First-principles data

monoclinic TiC3O8 (#5) | SevenNet-l3i5+D3(BJ) (machine-learned potential) | G_VRH: 49.81 GPa | Young's modulus E in the Hill approximation: 120.2 GPa
tetragonal ZrS2 (#122) | MACE-MPA-0 (machine-learned potential) | G_VRH: 7.98 GPa | Young's modulus E in the Hill approximation: 19.95 GPa | elastic constant C11: 22.88 GPa | elastic constant C12: 1.48 GPa | elastic constant C13: 12.41 GPa | elastic constant C33: 32.00 GPa
Ag | CHGNet 0.3.0 (machine-learned potential) | G_VRH: 16.84 GPa | Young's modulus E in the Hill approximation: 46.96 GPa | elastic constant C11: 87.57 GPa | elastic constant C12: 66.98 GPa | elastic constant C44: 23.43 GPa | isotropic Poisson ratio (VRH): 0.394; vs measured: shear modulus = 30 GPa (fcc), Young's modulus = 82.7 GPa (isotropic), C11 = 124 GPa (single crystal, 300 K), C12 = 93 GPa (single crystal, 300 K), C44 = 46 GPa (fcc, single crystal), Poisson's ratio = 0.367 (fcc)
Ag2GaAlO4 (P-3m1) | SevenNet-l3i5 (machine-learned potential) | G_VRH: 48.34 GPa | Young's modulus E in the Hill approximation: 130.6 GPa | elastic constant C11: 237.0 GPa | elastic constant C12: 81.67 GPa | elastic constant C13: 74.02 GPa | elastic constant C33: 407.4 GPa